We ran r2SCAN + T-matrix and Boltzmann transport on substitutional Be in diamond (C) (charge state -2, free-carrier scattering neglected, defect concentration 1 × 10²⁰ cm⁻³) (remark: this method missed its lab check on dopants that give free carriers) and found that its lattice thermal conductivity κ$_{L}$ at 300 K for a boundary mean free path of 20 nm is 71.0 W m-1 K-1, its lattice thermal conductivity κ$_{L}$ at 300 K for a boundary mean free path of 100 nm is 238 W m-1 K-1 and its lattice thermal conductivity κ$_{L}$ at 300 K for a boundary mean free path of 1000 nm is 688 W m-1 K-1.

We ran PBEsol (partly with r2SCAN force constants) + T-matrix and Boltzmann transport on a Mn atom occupying a Si lattice site in 4H-SiC (orientation-averaged, quasicubic silicon position in the 4H lattice, net charge +1, 2 unpaired e⁻, defect conc. 1 x 10^20 cm^-3, free-carrier scattering not included) (remark: the same calculation in r2SCAN missed its lab check on dopants that give free carriers; the defect's scattering is probably a little low; leaves out scattering by the defect's spin or reorientation; from a small supercell, whose images affect the defect strongly) and found that its κ$_{lat}$ at 300 K with the defect modeled as a pure force-constant perturbation is 310 W m-1 K-1.

When an As atom occupying a P lattice site in GaP (zero net charge) is calculated with HSE06 (partly with r2SCAN force constants) + T-matrix and Boltzmann transport (remark: the same calculation in r2SCAN missed its lab check), the lattice heat conductivity for 1 × 10¹⁷ defects per cubic centimetre at 300 K is 114 W m-1 K-1, the lattice component of the thermal conductivity at 300 K with 1 × 10¹⁸ defects per cm³ is 113 W m-1 K-1, the lattice heat conductivity for 1 × 10¹⁹ defects per cubic centimeter at 300 K is 105 W m-1 K-1, the lattice thermal conductivity (LTC) with 1 × 10^20 defects/cm^3 at T = 300 K is 71.5 W m-1 K-1 and the κ$_{lat}$(300 K) at a defect concentration of 1×10²¹ cm⁻³ is 33.5 W m-1 K-1.

When a Be atom occupying an Al lattice site in AlSb (charge state -1, free-carrier scattering neglected, defect concentration 1 × 10²⁰ cm⁻³) is calculated with r2SCAN + T-matrix and Boltzmann transport (remark: this method missed its lab check on dopants that give free carriers; the defect's scattering is probably a little low), the κ$_{lat}$ at 300 K with the defect modeled as a pure force-constant perturbation is 51.8 W m-1 K-1.